Simulation summary

r2SCAN run on tetragonal Mg4HgCd3Zn4As8 in No. 80 finished: formation energy = -0.4 eV per atom
r2SCAN+DMFT at 600 K with no U on the anions, paramagnetic, from the conductivity under 0.5 eV run on orthorhombic niobium molybdenum oxide NbMoO4 in No. 60 (remark: as a metal, which may be false) finished: plasma energy of the conductivity under 0.5 eV by DMFT = 1.20 eV
HSE06 run on orthorhombic Ge3TeSe2 in No. 62 finished: calculated band gap = 1.1 eV
HSE06, on the structure from r2SCAN, of the electrons alone, at long wavelengths run on VO2F in P21/c finished: birefringence in HSE06 = 0.370, refractive index in HSE06 = 1.917
r2SCAN run on tetragonal Cd5OS4 in No. 119 finished: volume = 23 Å³ per atom
r2SCAN run on A-site-ordered spinel CuInCr4S8, temperature: 300 (remark: without scattering by spins) finished: lattice thermal conductivity in its best direction at 300 K by the Boltzmann equation in r2SCAN = 12.47 W/(m K), mean lattice thermal conductivity with one isotope of each element at 300 K by the Boltzmann equation in r2SCAN = 12.54 W/(m K), lattice thermal conductivity along a at 300 K by the Boltzmann equation in r2SCAN = 12.47 W/(m K), lattice thermal conductivity along b at 300 K by the Boltzmann equation in r2SCAN = 12.47 W/(m K), lattice thermal conductivity along c at 300 K by the Boltzmann equation in r2SCAN = 12.47 W/(m K)
rev-vdW-DF2 run on hexagonal Rh3InBi2 intermetallic in No. 191 finished: density = 11.05 g/cm³, energy above competing phases = 126 meV/atom, states at Fermi level = 0.45 per eV per atom
r2SCAN+DMFT at 600 K run on tetragonal copper nickel oxide CuNi6O12 in No. 141, double counting: following, bands: r2scan, kelvin: 600 finished: resistivity's change with a tenth of the assumed scattering rate = 8 %, paramagnet's electronic thermal conductivity at 600 K by DMFT = 0.8 W/(m K)
r2SCAN+rVV10 run on Tl4BaSe7 in Pmn21 finished: bulk modulus = 24 GPa
r2SCAN+rVV10 run on orthorhombic gallium aluminum selenide GaAlSe3 in No. 62 finished: volume = 24 Å³ per atom
r2SCAN+rVV10 run on Rb2Li2HgCdS4 in P-4m2 finished: formation energy = -1.1 eV per atom
r2SCAN+rVV10 run on rhombohedral scandium iridium oxide Sc3IrO6 in No. 148 finished: bulk modulus = 201 GPa